Computed values

## non-crystalline In$_2$O$_3$, reaction In-O + HBr → In-Br + H-O of one molecule with one In-O bond, one typical site with d(In–O) = 2.19 Å, CN(attacked In) = 6 O, CN(leaving O) = 4 In, ∠In–O–In = 97°, 98° and 99° to this bond
r2SCAN on r2SCAN+rVV10 geometries results
remark: the same calculation in r2SCAN+rVV10 missed its lab check on reaction energies; a learned potential made the glass; other bonds change too; the search is unsure in glasses with a metal; the molecule falls apart with no barrier
energy of reaction from the separated gas molecule and glass, negative when energetically favored: 1.54 eV

## clean GaAs(110) slab, O atom (bonded to O, and to As of the surface) of intact adsorbed O3, coverage = 0.74/nm2
HSE06 ΔSCF on r2SCAN+rVV10 geometries results
remark: not checked against measurements; at best metastable, as a reacted form is lower; a bond of the surface opens; less sure, as electrons probably drifted into a level that the hole pulls down
O 1s core-level shift with respect to O bound to another O in gaseous O$_3$: -4.62 eV

## the aqueous cleavage of the Zr-O bond of Zr(OSiH3)2(OH)-OSiH3 (a cluster model of a silicate of Zr) by OH⁻, 3 further explicit waters, etchant at 1 mol/L, hydrolysis
B3LYP-D4/C-PCM results
remark: this method missed its lab check; the vibrations don't confirm a saddle; the metal has fewer neighbors than in many solids, so may react far more easily than its film; the metal may hold too few waters; ωB97M-V's barriers on metals are below measured ones; forms with a further bridge, which can be much lower, were left out
Gibbs free energy increase at 25 °C between the two points that define the ωB97M-V barrier: 50.8 kJ mol⁻¹

## iodine-doped P6₃mc ZnO with 1.39% substitution on the oxygen sublattice (5.9×10²⁰ dopant atoms/cm³), without spin-orbit coupling, periodic arrangement of neutral dopant atoms, undoped bulk r2SCAN cell dimensions
r²SCAN results
remark: the same calculation in HSE06 missed its lab check
calculated Δ(E$_C$ − E$_V$) on doping for the host-like band edges: 0.011 eV